Simulation summary

* LiCa2PSe in P4/mmm, (001) in-plane biaxial strain of -4.5%: DFT-PBEsol (remark: without LO-TO splitting) highest optical phonon frequency at Γ 703 cm⁻¹
* Sc2ZrAlC in P4/mmm: DFT-HSE06 (remark: doubtful: it includes the strain energy of another functional's geometry) ΔH_f -0.7 eV atom⁻¹
* Cs5CuAs2 in R-3m: PET-OMat-S (machine-learned potential) c44 2.29 GPa, highest Gamma-point phonon wavenumber of the calculated cell 230.1 cm⁻¹, VRH Poisson's ratio 0.353, longitudinal sound speed in the polycrystalline material 2.084 km s⁻¹, aggregate shear-wave velocity V_S 0.992 km s⁻¹, θ_D from the mean sound velocity 96.66 K
* α-cristobalite germania: r2SCAN-L computed direct band gap 3.556 eV [measured: GeO2 (rutile, P42/mnm): optical gap = 5.35 eV (direct-allowed transition)]
* Ba2Eu2InGa3Al4 in I4mm: DFT-PBEsol cell volume per atom 26 Å³/atom
* hafnium triselenide in P2_1/m, [010] axis strained by +1.5%, remaining dimensions unchanged: HSE06+D3(BJ) computed bandgap energy 0.8 eV [measured: unstrained HfSe3 (ZrSe3 type, P21/m): optical gap = 1.02 eV (diffuse reflectance spectroscopy)]
* BaCa2Bi2 in P-3m1: DFT-PBEsol (remark: without LO-TO splitting) highest optical phonon frequency at Γ 170 cm⁻¹
* SrSi2-type barium disilicide, (111) in-plane biaxial strain of +1%: SG4 lowest optical phonon frequency at Γ (imaginary shown as negative) 54.54 cm⁻¹
* Ta4Pd5Au in Cmmm: DFT-HSE06 electronic density of states near the Fermi level (within about 0.2 eV) 0.477 states/eV per atom
* cobalt carbodiimide in P6_3/mmc, (0001) in-plane biaxial strain of -2%: DFT-r2SCAN cell volume per atom 9 Å³/atom
* GaIn4As3Bi2 in R3m, at the lattice parameters of GaIn4As3Sb2: PET-MAD-S 1.6 (machine-learned potential) (remark: without LO-TO splitting) highest optical phonon frequency at Γ 253 cm⁻¹
* MgScGaS4 in Imma: PET-OMAD-S (machine-learned potential) lowest optical phonon frequency at Γ (imaginary shown as negative) 97.97 cm⁻¹, directionally averaged lattice thermal conductivity κ_L at 300 K 8.770 W m⁻¹ K⁻¹, mean κ_lat of the monoisotopic crystal at T = 300 K 8.836 W m⁻¹ K⁻¹